Calculated properties

Within rev-vdW-DF2, the (010) surface of LiSbSe2 (P21/m) (8.6 Å film) is found to have an ionization potential (IP) of 5.35 eV. A (010)-oriented surface of HZO (Cmmm, No. 65) (t<sub>film</sub> = 6.9 Å) was studied in DFT (PBE), where its ionization potential (IP) equals 7.43 eV. Within HSE06@PBE, a (010)-oriented surface of AlGaInP<sub>3</sub> (Imm2, No. 44) (t<sub>film</sub> = 8.0 Å) is found to have an ionization potential (IP) of 5.81 eV. A sheet of Sb2SeTe2 (R3m) (2 layers) was studied in r²SCAN+D3(BJ) (remark: doubtful), where its ionization potential (IP) equals 5.51 eV.